{"formula": "KNa2P", "case": "slab model of the (110) surface, film thickness ~8 Å, plane indexed on the ordered lattice", "xc": "TASK", "E_vac − E_CBM [eV]": 0.78}
{"formula": "(100) Zn2CdTe3 surface", "sg": "Cmc21", "case": "film thickness 19.7 Å", "xc": "r²SCAN+rVV10", "E_vac − E_CBM [eV]": 3.53}
{"formula": "(110) RbAuC2 surface", "sg": "P4/mmm", "case": "film thickness 15.8 Å", "xc": "mBEEF", "E_vac − E_CBM [eV]": 2.71}
{"formula": "2×2×2 charge-density-wave titanium diselenide", "case": "2D sheet, 1L nanosheet", "xc": "r²SCAN+D3(BJ)", "E_vac − E_CBM [eV]": 5.42}